First-principles data

| Compound | Space group | Case | Method | Result |
|---|---|---|---|---|
| Ca2AgSi3 | #69 | Pd-for-Ag substitution, 1 in every 4 substituted | rMS-RPBEl | density of states within about 0.4 eV of the Fermi level 0.231 states/eV per atom |
| Mg2CoSn | P63/mmc | Sb substituting for Sn, 1 in 8 | r2SCAN+SOC | density of states within about 0.4 eV of the Fermi level 0.542 states/eV per atom |
| Ge5Si2C | #8 | neutral missing C atom, cell size N_atoms = 32 | r²SCAN | density of states within about 0.4 eV of the Fermi level 0.149 states/eV per atom |
| Sc2Si3 | #43 | Zr-for-Sc substitution, 1 in every 12 substituted | r2SCAN+SOC | density of states within about 0.4 eV of the Fermi level 0.345 states/eV per atom |
| In2AlBSb4 | #38 | - | GGA-PBEsol | density of states within about 0.4 eV of the Fermi level 0.111 states/eV per atom |
| FeCo2Ga | #225 | - | DFT-LDA | density of states within about 0.4 eV of the Fermi level 0.658 states/eV per atom; spin polarisation near the Fermi level -30.39 %; largest spin moment on one atom 2.633 μB |
| HfNiGa | #189 | Li-for-Ga substitution, 1 in every 9 substituted | HISS | density of states within about 0.4 eV of the Fermi level 0.305 states/eV per atom |
| ordered SrPd2P1.5Sb0.5 | #115 | - | HSE | density of states within about 0.4 eV of the Fermi level 0.389 states/eV per atom |
| Sc5Pd4Si6 | Immm | Ag substituting for Pd, 8.33% Ag | r2SCAN+D3(BJ) | density of states within about 0.4 eV of the Fermi level 0.288 states/eV per atom |
| LaPtInGa2 | #129 | neutral missing Pt atom, cell size N_atoms = 30 | r2SCAN+SOC | density of states within about 0.4 eV of the Fermi level 0.403 states/eV per atom |
| Zr3CuAl3Ge2 | #189 | Ga-for-Ge substitution, 1 in every 6 substituted | GGA-PBEsol | density of states within about 0.4 eV of the Fermi level 0.391 states/eV per atom |
| CoCuSnBi | #156 | neutral missing Cu atom, cell size N_atoms = 36 | DFT-LDA | density of states within about 0.4 eV of the Fermi level 0.718 states/eV per atom |